Simulation summary

Q: What does DFT-PBEsol give for RbMgBiCl6 (space group P312)?
A: The lowest optical phonon at the zone centre (negative if imaginary) is 31.78 cm⁻¹, the mean electronic relative permittivity is 2.973, the onset of strong absorption (10 per μm) is 4.080 eV, the reflectance at 589 nm is 10.76 %, the refractive index at 589 nm is 1.976 and the extinction coefficient at 589 nm is 0.000.